First-principles data

At the r2SCAN level, strontium zirconate (SrZrO3) (R-3) shows a shortest Zr–O distance of 2.06 Å and a shortest Sr–O distance of 2.46 Å. At the r2SCAN level, the strontium rhodium germanide Sr3Rh4Ge4 (Immm) shows an unscreened Drude ħω_p of 3.12 eV, a lowest bare plasma energy over all polarisations of 1.94 eV, a lowest-energy plasmon of 13.86 eV, a −ε′/ε″ (633 nm) of 0.17, a solar absorptance of an opaque sample of 44 % and a luminous transmittance T_lum for a 10 nm thin film of 31 %. According to r2SCAN, RaZnPH (P3m1) has a CBM effective mass of 0.22 mₑ. According to r2SCAN+rVV10, the 193Ir Mössbauer spectrum of thallium silver iridium chloride TlAg2IrCl6 (R-3) has an Ir isomer shift δ (vs. Ir metal) of -1.90 mm/s. According to r2SCAN, the V-Rh-Zn compound VRh3Zn2 (Cmmm) has a L* (CIELAB colour) of 82, a CIELAB a* of 0.00, a CIELAB b* of -4 and a CIELAB chroma C* of 4. According to r2SCAN, BaY2Si6 (P6/mmm) has a ρ × λ (worst axis) of 20.5 ×10⁻¹⁶ Ω m². At the r2SCAN level, GdSc(BO3)2 (R-3) shows a mean atoms-in-molecules (AIM) basin volume for Gd of 14.6 Å³, a mean atoms-in-molecules (AIM) basin volume for Sc of 8.4 Å³, a mean atoms-in-molecules (AIM) basin volume for B of 1.6 Å³ and a mean atoms-in-molecules (AIM) basin volume for O of 14.2 Å³. According to r2SCAN, the cobalt gold germanide CoAuGe2 (R-3m) has an ε′(633 nm) of 11 and a dielectric loss factor ε″ at 633 nm wavelength of 18. At the r2SCAN level, the Ta-Ni-Sn compound TaNi12Sn3 (P4/mmm) shows a small-sphere absorption in water over the 400–700 nm range of 16 μm²/μm³ and a small-sphere absorption in water over the 700–1350 nm range of 2.9 μm²/μm³. At the r2SCAN level, Ti4AuIn (Cmmm) shows an unscreened Drude ħω_p of 3.34 eV, a lowest bare plasma energy over all polarisations of 3.21 eV, a lowest-energy plasmon of 12.87 eV, a −ε′/ε″ (633 nm) of 0.02, a solar absorptance of an opaque sample of 41 % and a luminous transmittance T_lum for a 10 nm thin film of 20 %. According to r2SCAN, SrBi6O4(PO4)4 (P-1) has a mean atoms-in-molecules (AIM) basin volume for Sr of 16.0 Å³, a mean atoms-in-molecules (AIM) basin volume for Bi of 18.1 Å³, a mean atoms-in-molecules (AIM) basin volume for P of 2.8 Å³ and a mean atoms-in-molecules (AIM) basin volume for O of 14.5 Å³. According to r2SCAN+rVV10, Na2LiLaCl6 (R3) has an energy above the ground-state hull of 74 meV atom⁻¹, a cohesive energy of the solid of 3.96 eV per atom and a density of 2.66 g/cc. At the r2SCAN level, the Ta-Nb-Pd compound Ta4Nb3Pd (P4/mmm) shows an elastic constant C11 of 274 GPa, an elastic constant C12 of 168 GPa, an elastic constant C13 of 153 GPa, an elastic constant C33 of 276 GPa, an elastic constant C44 of 48.4 GPa and an elastic constant C66 of 56.0 GPa. At the r2SCAN level, the magnesium iridium zinc silicide MgIrZnSi (P63mc) shows an elastic constant C11 of 298 GPa, an elastic constant C12 of 153 GPa, an elastic constant C13 of 52.0 GPa, an elastic constant C33 of 207 GPa and an elastic constant C44 of 71.7 GPa. According to r2SCAN+U+rVV10, (NH4)2VOF4·H2O (P21/c) has a volume of 8.4 Å^3/atom. At the r2SCAN level, the Mg-Au-Al compound Mg2Au5Al (Pbam) shows a small-sphere absorption in water over the 400–700 nm range of 15 μm²/μm³ and a small-sphere absorption in water over the 700–1350 nm range of 2.3 μm²/μm³.